Computed values

[r2SCAN] AlPt8 (space group I4/mmm), -3% uniaxial strain along [001]: average volume per atom = 15 Å³ per atom